Computed values

crystal	space group	method	calculated lowest direct bandgap [eV]
Br6 Ce1 Tl3	P2$_{1}$/c	HSE	4.38